DFT results

O interstitial in amorphous In-Ga-Zn-O (In:Ga:Zn = 5:1:3), site hosting a peroxide anion at net defect charge 0, cation–O distances 1.97 Å (Zn) and 2.35 Å (In) for one atom, 2.11 and 2.16 Å (both In) for the other | r2SCAN (remark: a learned potential made the glass; not checked against measurements, and a related check on crystals missed; a single hole may be bound too weakly; one site in one model) | charge-state transition level (−1/−2) under the CBM 0.57 eV | charge-state transition level (−1/−2) referenced to the VBM 0.39 eV
N-doped amorphous Ga-Zn-O (one N_O, Ga:Zn = 2:1), 3-fold O site, pre-defect distances 1.83/1.84 Å to Ga and 2.02 Å to Zn | DD-PBE0 (remark: a learned potential made the glass; not checked against measurements, and a related check on crystals missed; a single hole may be bound too weakly; one site in one model) | charge-state transition level (+1/0) under the CBM 2.54 eV | charge-state transition level (0/−1) under the CBM 1.25 eV | charge-state transition level (+1/0) referenced to the VBM 1.96 eV | charge-state transition level (0/−1) referenced to the VBM 3.26 eV
N-doped amorphous Ga-Zn-O (one N_O, Ga:Zn = 5:1), at an O site with original Ga–O bond lengths of 1.84, 1.88 and 1.90 Å | DD-PBE0 (remark: a learned potential made the glass; not checked against measurements, and a related check on crystals missed; a single hole may be bound too weakly; one site in one model) | charge-state transition level (+1/0) under the CBM 2.62 eV | charge-state transition level (0/−1) under the CBM 1.93 eV | charge-state transition level (+1/0) referenced to the VBM 2.09 eV | charge-state transition level (0/−1) referenced to the VBM 2.78 eV
interstitial O in amorphous In-Ga-Zn oxide (In:Ga:Zn = 2:3:1), at a site where it rests at charge 0 as a peroxide ion, with O bonded to Ga at 1.90 Å, In at 2.16 Å, and O bonded to Ga at 1.94 Å, Zn at 2.18 Å | r2SCAN (remark: a learned potential made the glass; not checked against measurements, and a related check on crystals missed; the RPA puts such levels lower in energy; one site in one model; includes a lasting rearrangement of the glass) | charge-state transition level (0/−2) under the CBM 1.23 eV